With r2SCAN, we obtain for CrMoC2 (R-3m) (remark: doubtful: it includes the strain energy of another functional's geometry) a heat of formation of 0.04 eV per atom. With LDA, we obtain for In6Se7 (P21/m) a heat of formation of -0.49 eV per atom. With PET-OMat-S+D3(BJ) (machine-learned potential), we obtain for InP (indium phosphide) (R-3m) a heat of formation of -0.11 eV per atom. Measurements on InP (F-43m) find a formation enthalpy of -88.7 kJ/mol (298 K). Calculations on ScMnBC (P4mm) with PBEsol yield a heat of formation of -0.21 eV per atom. With PBEsol, we obtain for HfTaTiO6 (Imm2) a heat of formation of -3.05 eV per atom. Calculations on Mg16Sc6Co7 (Fm-3m) with PBE yield a heat of formation of 0.05 eV per atom. With r2SCAN, we obtain for BTiN2Cl (I-4m2) a heat of formation of -1.00 eV per atom. With r2SCAN, we obtain for RuCoAl2 (Fm-3m) (remark: doubtful: it includes the strain energy of another functional's geometry) a heat of formation of -0.66 eV per atom. With BLYP, we obtain for SrHfNi2Sb2 (R3m) a heat of formation of -0.57 eV per atom. Calculations on SnMgGe2N4 (Cm) with MACE-MPA-0+D3(BJ) (machine-learned potential) yield a heat of formation of -0.26 eV per atom. With PBEsol, we obtain for InScO3 (R-3c) a heat of formation of -2.49 eV per atom. With PBE, we obtain for Ga3PNSb (P3m1) (remark: doubtful: it includes the strain energy of another functional's geometry) a heat of formation of 0.03 eV per atom. Calculations on MoNbCN (R3m) with r2SCAN (remark: doubtful: it includes the strain energy of another functional's geometry) yield a heat of formation of -0.56 eV per atom. With AM05, we obtain for SrSnN2 (P4/nmm) a heat of formation of -0.44 eV per atom. With r2SCAN, we obtain for InGaSe2 (I222) (remark: doubtful: it includes the strain energy of another functional's geometry) a heat of formation of -0.51 eV per atom. With PBEsol, we obtain for GeSi4C5 (Imm2) a heat of formation of -0.14 eV per atom. With LDA, we obtain for Zr2GeO3 (P-6m2) a heat of formation of -2.34 eV per atom. With SCAN, we obtain for Sr2TiNbO6 (P4/mmm) (remark: doubtful: it includes the strain energy of another functional's geometry) a heat of formation of -3.37 eV per atom. Calculations on TiNbB4 (P6/mmm) with PET-OMAD-S (machine-learned potential) yield a heat of formation of -0.97 eV per atom. Calculations on W2MoV3Si3 (I4mm) with r2SCAN yield a heat of formation of -0.20 eV per atom. With r²SCAN+D3(BJ)-ATM, we obtain for GaIn3PSb2As (Pm) a heat of formation of -0.27 eV per atom. With r2SCAN, we obtain for MoWS4 (P-6m2) (remark: doubtful: it includes the strain energy of another functional's geometry) a heat of formation of -0.93 eV per atom. Calculations on Ba2SbNbO6 (Amm2) with MACE-MPA-0 (machine-learned potential) (remark: doubtful: it relaxed to a cell whose proportions differ from the given one's by over 8%) yield a heat of formation of -2.55 eV per atom. Calculations on Pd2RuNiGe2 (P-6m2) with MACE-MPA-0 (machine-learned potential) yield a heat of formation of -0.24 eV per atom.